Simulation summary

We ran r²SCAN on Cu₂ScLa₂ (P4/mbm) and found that its copper 3d occupation number per atom is 9.7 and its occupied Cu 3d band centre relative to EF is -3.29 eV.
We ran r²SCAN+U on Co₃CdP₈O₂₄ (C2) and found that its cadmium 4d occupation number per atom is 9.9, its occupied Cd 4d band centre relative to the VBM is -6.17 eV, its cobalt 3d occupation number per atom is 7.1, its occupied Co 3d band centre relative to the VBM is -2.22 eV, its phosphorus 3p occupation number per atom is 1.1 and its occupied P 3p band centre relative to the VBM is -6.50 eV.
When Ca2Ir4ZnGa3 (P-4m2) is calculated with r²SCAN, the gallium 4p occupation number per atom is 2.4 and the occupied Ga 4p band centre relative to EF is -3.27 eV.
When SrNiGa (P4/nmm) is calculated with r²SCAN, the nickel 3d occupation number per atom is 9.0, the occupied Ni 3d band centre relative to EF is -1.82 eV, the gallium 4s occupation number per atom is 1.5, the occupied Ga 4s band centre relative to EF is -6.50 eV, the gallium 4p occupation number per atom is 2.8 and the occupied Ga 4p band centre relative to EF is -2.29 eV.
We ran r²SCAN+U on YFeCrO5 (P21/c) and found that its yttrium 4d occupation number per atom is 1.1, its occupied Y 4d band centre relative to the VBM is -3.58 eV, its iron 3d occupation number per atom is 5.7, its occupied Fe 3d band centre relative to the VBM is -5.89 eV, its chromium 3d occupation number per atom is 3.9 and its occupied Cr 3d band centre relative to the VBM is -3.40 eV.
When Bi₂Hf (Pnnm) is calculated with r²SCAN+rVV10, the hafnium 5d occupation number per atom is 3.1, the occupied Hf 5d band centre relative to EF is -2.37 eV, the bismuth 6s occupation number per atom is 1.7, the occupied Bi 6s band centre relative to EF is -11.31 eV, the bismuth 6p occupation number per atom is 3.3 and the occupied Bi 6p band centre relative to EF is -3.18 eV.
When V₂MnCaBa₂F₁₄ (C2/c) is calculated with r²SCAN+U, the fluorine 2p occupation number per atom is 5.7 and the occupied F 2p band centre relative to the VBM is -4.67 eV.
We ran r²SCAN on InCdCsF₆ (Imma) and found that its indium 5p occupation number per atom is 0.5, its occupied In 5p band centre relative to the VBM is -3.40 eV, its fluorine 2p occupation number per atom is 5.7 and its occupied F 2p band centre relative to the VBM is -2.18 eV.
We ran r²SCAN on Ga₆Co₆Zr (Immm) and found that its zirconium 4d occupation number per atom is 3.2, its occupied Zr 4d band centre relative to EF is -2.70 eV, its cobalt 3d occupation number per atom is 7.8, its occupied Co 3d band centre relative to EF is -2.83 eV, its gallium 4s occupation number per atom is 1.1 and its occupied Ga 4s band centre relative to EF is -7.13 eV.
When C₁₄H₂F₁₀N₂O₂ (P2₁/c) is calculated with r²SCAN+rVV10, the nitrogen 2p occupation number per atom is 3.7, the occupied N 2p band centre relative to the VBM is -5.80 eV, the fluorine 2p occupation number per atom is 5.2 and the occupied F 2p band centre relative to the VBM is -6.10 eV.
When Nb₂LaO₆ (C2/m) is calculated with r²SCAN, the lanthanum 5d occupation number per atom is 1.0, the occupied La 5d band centre relative to EF is -5.75 eV, the lanthanum 4f occupation number per atom is 0.2, the occupied La 4f band centre relative to EF is -4.57 eV, the niobium 4d occupation number per atom is 2.7 and the occupied Nb 4d band centre relative to EF is -6.13 eV.
We ran r²SCAN+rVV10 on C₁₃H₁₄N₂O₄ (P2₁) and found that its carbon 2p occupation number per atom is 2.6, its occupied C 2p band centre relative to the VBM is -5.81 eV, its hydrogen 1s occupation number per atom is 0.6, its occupied H 1s band centre relative to the VBM is -6.13 eV, its oxygen 2p occupation number per atom is 4.5 and its occupied O 2p band centre relative to the VBM is -4.47 eV.